Crystal	Space group	Method	Mean atomic volume [Å³ per atom]
Au5LaS4	P-1	r2SCAN meta-GGA	23.5
CaGa2Sb	P4/mmm	SevenNet-l3i5 (machine-learned potential)	23.9